Computed values

r2SCAN+rVV10 gives BiIn2SnSe4 (space group P2/m, #10) a Bi 6s partial density of states at the Fermi level per eV per Bi atom of 0.012, a Bi 6p partial density of states at the Fermi level per eV per Bi atom of 0.19, an In 5s partial density of states at the Fermi level per eV per In atom of 0.39, an In 5p partial density of states at the Fermi level per eV per In atom of 0.081, a Sn 5s partial density of states at the Fermi level per eV per Sn atom of 0.10 and a Sn 5p partial density of states at the Fermi level per eV per Sn atom of 0.33.

r2SCAN+rVV10 gives ordered CsSn0.25Ge0.75Cl3 (space group Im-3m, #229) a number of electrons in occupied 5p states per Cs atom of 6.0, a centre of gravity of the occupied Cs 5p states with respect to the top of the valence band of -9.01 eV, a number of electrons in occupied 5s states per Sn atom of 1.8, a centre of gravity of the occupied Sn 5s states with respect to the top of the valence band of -5.95 eV, a number of electrons in occupied 5p states per Sn atom of 1.4 and a number of electrons in occupied 4s states per Ge atom of 1.9.

r2SCAN+rVV10 predicts that AsN2Se2 (space group C2/m, #12) has a stiffness matrix element C11 of 63.9 GPa, a stiffness matrix element C12 of 32.3 GPa, a stiffness matrix element C13 of 5.0 GPa, a stiffness matrix element C22 of 67.6 GPa, a stiffness matrix element C23 of 3.3 GPa and a stiffness matrix element C33 of 14.8 GPa.

DFT (r2SCAN) predicts that ScHfGa2 (space group P4/mmm, #123) has a bare conduction-electron plasma energy Ep of 5.22 eV, a minimum Drude plasma frequency over polarization directions of 4.47 eV, a first (lowest) plasmon energy of 15.79 eV, an absorptance averaged over the solar spectrum in the opaque limit of 45 %, a visible light transmittance of a 10 nm film of 24 % and a spectral extent of optical hyperbolicity of 0.00 eV.

DFT (r2SCAN) gives Sr2Ca2Ga3 (space group C2/m) a spectral extent of optical hyperbolicity of 0.00 eV and an average interband contribution to Im(ε) in the 800–2500 nm range of 28.

r2SCAN+rVV10 shifted to the HSE06 gap predicts that C5H8ClN5O6 (space group P-1) has a photon energy at which the direct absorption coefficient reaches 1 μm⁻¹ of 3.66 eV, a computed onset–gap separation (E_onset − E_gap) of 0.00 eV, a photon energy at which the direct absorption coefficient reaches 10 μm⁻¹ of 3.69 eV, a direct-transition absorption coefficient α(589 nm) of 0.00 per μm and a limiting efficiency of a 0.5-micrometre-thick solar cell based on the direct absorption spectrum of 0.7 %.

DFT (r2SCAN) gives La12Y6Sc (space group R-3, #148) an atomic volume of 35.6 A^3/atom.

DFT (r2SCAN) predicts that Mg2VN3 (space group C2/c, #15) has a ΔE(VB1–VB2) of 0.74 eV.